{"formula": "SiIOC(CH3)(CHC(CH3)(O)) adsorbed on the silicon-terminated (011) surface of PtSi (indexed with b < a < c)", "xc": "RPBE//rev-vdW-DF2", "remark": "the same calculation in rev-vdW-DF2 missed its lab check", "formation energy relative to CH4(g), H2O(g), SiH4(g), HI(g) and H2(g) [eV]": 4.13}
{"formula": "wurtzite GaN", "sg": "P63mc", "case": "Pt on Ga's site, charge 0, spin 3/2, about C3v symmetry, nucleus: N with 3 Ga at 1.93 to 1.94 Å and 1 Pt at 2.10 Å, 2.1 Å from the atom with the most spin, mean of 4 alike", "xc": "r2SCAN on HSE06 geometries", "C_Q(¹⁴N) [MHz]": 1.15, "site spin magnetisation (Voronoi-cell integration) [electrons]": 0.296}
{"formula": "α-Al2O3", "sg": "R-3c", "case": "Y migration by the vacancy mechanism, path: the lowest for long-range travel, on Al's site, paired with a vacancy of Al, charge -3", "xc": "r2SCAN meta-GGA", "remark": "a rival form or path lies close; not checked against measurements", "activation volume for migration (positive when the barrier increases with pressure) [Å³]": 5.3, "dE_m/dε for in-plane biaxial strain, (001) plane (ε > 0 in tension) [meV/%]": -81, "min. dE_m/dε over orientations (uniaxial stress ∥ [100], tensile ε > 0) [meV/%]": -273, "maximum strain derivative of the migration barrier over orientations, uniaxial stress along [100] (tensile strain positive) [meV/%]": 117}
{"formula": "MoSi2(10-11) surface reaction MoO2I* → MoOI* + O* (hexagonal crystal structure, Si-terminated slab)", "xc": "harmonic transition-state theory on r2SCAN+rVV10//rev-vdW-DF2", "remark": "the same calculation in rev-vdW-DF2 missed its lab check on barriers; no saddle, as the path falls straight to the products", "lg(k_fwd/s⁻¹) at 200 °C": 2.6, "lg(k_fwd/s⁻¹) at 300 °C": 4.3, "lg(k_fwd/s⁻¹) at 400 °C": 5.6, "lg(k_rev/s⁻¹) at 300 °C, site-normalised, unit coverages": 4.0}
{"formula": "CH3NH2 adsorbed on Co/Si-terminated CoSi2(110)", "xc": "r2SCAN+rVV10//rev-vdW-DF2", "remark": "the same calculation in rev-vdW-DF2 missed its lab check on binding energies", "ΔG_ads (harmonic approximation, 200 °C, 10 Pa) [eV]": -0.05, "ΔG_ads (harmonic approximation, 300 °C, 10 Pa) [eV]": 0.19, "ΔG_ads (harmonic approximation, 400 °C, 10 Pa) [eV]": 0.44}
{"formula": "Ru", "sg": "P63/mmc", "case": "H atom adsorption on the (0001) surface, (01-19) vicinal slab, no reconstruction, alternating A/B steps, avg. terrace width 10.5 Å, coverage: 1 H per 8.1 Å of step, site: fcc at B step (close-packed, triangular microfacet), H-Ru bonds: 2 edge + 1 terrace", "xc": "r2SCAN+rVV10 on rescaled PBEsol geometries", "remark": "not checked against measurements", "E − E(most stable terrace site) [eV]": -0.04}
{"formula": "Sc-doped polar orthorhombic ZrO2 (Pca2₁) with Sc on 6.25% of cation sites and charge-compensating vacancies on 1.56% of O sites", "case": "coherent with the (001) plane of the polar phase at +1% biaxial strain, in its own most stable orientation, one SQS supercell (Zr30Sc2O63)", "xc": "r2SCAN+rVV10", "Bader charge of Sc (average) [e]": 2.12, "Bader charge of Zr (average) [e]": 2.69, "Bader charge of O (average) [e]": -1.35}
{"formula": "N on O's site in amorphous Ga2O3", "case": "mean over 6 sites with 4 Ga around the defect's anion, Fermi level at the conduction band minimum, against ½N2 and ½O2", "xc": "HSE06 hybrid DFT", "remark": "a learned potential made the glass; not checked against measurements, and a related check on crystals missed", "E^f (q = -1) [eV]": 3.16}
{"formula": "clean NiAl(110) surface after uptake of 17.3 Br atoms/nm²", "case": "lateral cell area of 0.92 nm²", "xc": "r2SCAN+rVV10", "remark": "a rebuilt layer, which a real surface needn't reach", "mean Bader charge before modification of surface Ni bonded to 1 Br of the added atoms [e]": -1.81, "final-state mean Bader charge of surface nickel bonded to 1 added Br [e]": -0.82, "pre-modification average Ni–Al back-bond distance (bonds that remain unbroken) at surface Ni sites that bind 1 added Br [angstrom]": 2.431, "⟨d(Ni–Al)⟩ of the intact back bonds after modification for surface Ni bonded to 1 of the added Br atoms [angstrom]": 2.459}
{"formula": "clean tungsten (110) surface", "case": "reaction Hf(MeCp)2Me(OMe) → Hf(MeCp)2(OMe)* + Me* (Hf(MeCp)2Me(OMe) = methoxo(methyl)bis(methylcyclopentadienyl)hafnium) at a full inhibitor layer of 3-hexyne (bound by hexyne → C6H9* + ½ H2; 3.4 per nm²), less one molecule per cell,, lateral cell area: 1.48 nm²", "xc": "optB88-vdW//r2SCAN+rVV10", "remark": "not checked against measurements; from a constrained structure, not a true saddle", "E_TS relative to the separated reactants [eV]": 1.10, "activation barrier from the adsorbed state [eV]": 2.26, "TS energy on the inhibited surface relative to that on the uninhibited surface, each at its best site [eV]": 3.51}
{"formula": "NH2/NH-terminated amorphous Si3N4 (4.3 NH2/nm², 4.3 NH/nm²)", "case": "reaction [C4H10O3Si]H* + RuO4 → [C4H10O3Si]ORuO2(OH)* at a full inhibitor layer of butyltrihydroxysilane (bound by Si(nBu)(OH)3 + NH2* → SiC4H11O3* + NH3; 3.4 per nm²), in-plane cell area 1.16 nm², pressure of the gas 10 Pa", "xc": "transition-state theory on optB88-vdW//r2SCAN+rVV10", "remark": "not checked against measurements; its edge-sharing tetrahedra may be unusually reactive; one patch of a glass that a learned potential made; the slab has a lower form; with estimated vibrations", "Arrhenius activation energy of the reaction from the adsorbed state at 250 °C [eV]": 0.80, "log10 of the surface reaction rate constant relative to the adsorbed state, k in s⁻¹, T = 250 °C": 4.2, "lg(k_rev/s⁻¹), T = 250 °C": -1.5, "log10 of the reaction probability per surface collision at 250 °C": -7.2}
{"formula": "two-atom system of uncharged Cu and Pt in free space", "case": "lowest-energy state found, separate α and β spatial orbitals", "xc": "scalar-relativistic r2SCAN", "N_α − N_β at R = 0.35 Å": 1, "N_α − N_β at R = 0.4 Å": 1, "N_α − N_β at R = 0.45 Å": 1, "N_α − N_β at R = 0.5 Å": 1, "N_α − N_β at R = 0.6 Å": 1, "N_α − N_β at R = 0.7 Å": 1}
{"formula": "gas-phase ion-pair formation e⁻ + SnH2(OMe) → SnH2⁻ + OCH3⁺ (rearranged) + e⁻", "xc": "B2GP-PLYP-D3(BJ)//ωB97X-D3(BJ)", "remark": "not checked against measurements", "minimum energy thermochemically required for the reaction at 0 K [eV]": 8.25}
{"formula": "nickel silicide (NiSi)", "sg": "Pnma", "case": "(201) surface plane, outer planes as cut: Ni/Si/Ni/Si at depths of 0.0/0.1/0.3/0.6 Å, axes: 5.2 × 3.4 × 5.6 Å", "xc": "rev-vdW-DF2", "remark": "not checked against measurements", "work function [eV]": 5.05, "expt.": "NiSi (Pnma): work function = 4.82 eV"}
{"formula": "pristine (100) surface of TiN", "case": "reaction [C4H10O3P]* + Ru(tmm)(CO)3 → [C4H10O3P]Ru(tmm)(CO)2* + CO (Ru(tmm)(CO)3 = tricarbonyl(trimethylenemethane)ruthenium) at a full inhibitor layer of butylphosphonic acid (bound by BuPO3H2 → PC4H10O3* + ½ H2; 5.6 per nm²), lateral cell area: 1.78 nm²", "xc": "r2SCAN+rVV10", "remark": "not checked against measurements; from a constrained structure, not a true saddle; its electronic state is in doubt", "activation barrier from the adsorbed state [eV]": 9.23}
{"formula": "intermetallic Al2Sc", "sg": "Fd-3m", "case": "Al-on-Sc antisite", "xc": "PBEsol + dilute-defect thermodynamics", "remark": "not checked against measurements", "apparent activation energy of defect formation at 300 °C in the perfectly stoichiometric compound [eV]": 1.42, "effective defect formation energy E_f,eff from the local Arrhenius slope of concentration at 300 °C, off-stoichiometric with 0.2 at.% excess Al [eV]": 0.00, "effective defect formation energy E_f,eff from the local Arrhenius slope of concentration at 300 °C, off-stoichiometric with 0.2 at.% excess Sc [eV]": 2.84}
{"formula": "polar o-phase of Hf0.5Zr0.5O2 (Pca2₁)", "case": "coherently strained (111) film, 0% biaxial, disorder represented by one Hf16Zr16O64 quasirandom cell, single ferroelectric domain, 1-axis long, 3-axis parallel to the fluorite-referenced polarization", "xc": "r2SCAN+rVV10", "e33 (clamped-ion) [C/m2]": 0.64, "internal-strain contribution to the piezoelectric constant e33 [C/m2]": -2.16, "C33 (clamped-ion) [GPa]": 439}
{"formula": "gas-phase reaction BiH2(OtBu) → BiH + tBuOH", "xc": "CCSD(T)//PBE0-D3(BJ)", "remark": "not checked against measurements; the products need a change of spin", "one-step enthalpy of the transition state relative to the reactants at 298 K [kJ/mol]": 142.4}
{"formula": "4H-SiC", "sg": "P63mc", "case": "Ti interstitial defect, energetically preferred configuration in each charge state", "xc": "HSE06 hybrid DFT", "remark": "not checked against measurements", "E_f(strained) − E_f(unstrained) for q = +1 at E_F = E_VBM, hydrostatic ΔV/V_0 = -1.5% [meV]": 267, "E_f(strained) − E_f(unstrained) for q = +1 at E_F = E_VBM, hydrostatic ΔV/V_0 = +1.5% [meV]": -258, "strain-induced shift in formation energy under -2% in-plane biaxial strain on (001), q = +1, E_F = E_VBM [meV]": 934, "strain-induced shift in formation energy under +2% in-plane biaxial strain on (001), q = +1, E_F = E_VBM [meV]": -705, "ΔE_form (-1% strain, uniaxial stress ∥ [100], q = +1, E_F at VBM, most stable orientation) [meV]": 231, "ΔE_form (+1% strain, uniaxial stress ∥ [100], q = +1, E_F at VBM, most stable orientation) [meV]": -127}
{"formula": "zinc oxide (ZnO)", "case": "Mg at the Zn position, charge state 0, orientational average", "xc": "r2SCAN + T-matrix and Boltzmann transport", "remark": "this method missed its lab check", "defect concentration for a 10% reduction in lattice thermal conductivity at room temperature [cm⁻³]": 9.9e+19}
{"formula": "Si(100)-(2×1), with one OH and one H on each dimer, and every OH on the same side of the row", "case": "surface Si atom (bonded to H and 2 Si, and to C of the adsorbate; 1.4 Å below the adsorbate-free surface's top heavy atom) beside reacted CO2 (inserted into a surface Si-Si bond), coverage 0.85 per nm²", "xc": "r2SCAN on r2SCAN+rVV10 geometries", "remark": "other products may be lower", "ground-state Bader charge of Si [e]": 1.21, "atoms-in-molecules (AIM) charge on Si with the core vacancy present and its charge counted [e]": 0.04}
{"formula": "CuAu-ordered GaAlAs2", "sg": "P-4m2", "case": "Pt on Al's site, an ordered alloy", "xc": "DD-RSH-CAM", "Pt–As nearest-neighbour bond length for charge +1 [angstrom]": 2.40, "displacement of Pt from the lattice site in charge state +1 [angstrom]": 0.20, "Pt–As nearest-neighbour bond length for charge 0 [angstrom]": 2.41, "displacement of Pt from the lattice site in charge state 0 [angstrom]": 0.17, "Pt–As nearest-neighbour bond length for charge -1 [angstrom]": 2.43, "displacement of Pt from the lattice site in charge state -1 [angstrom]": 0.16}
{"formula": "the reaction CH3CH2CHC* → CH3CHCHC* + H* on Mo(110)", "xc": "r2SCAN+rVV10//rev-vdW-DF2", "remark": "the same calculation in rev-vdW-DF2 missed its lab check", "activation barrier relative to the adsorbed reactant [eV]": 0.28}
{"formula": "zinc-blende BP", "sg": "F-43m", "case": "Sb at the P position, neutral charge state", "xc": "GGA-PBEsol", "isotropic on-site force constant of Sb [eV/Å²]": 22.4}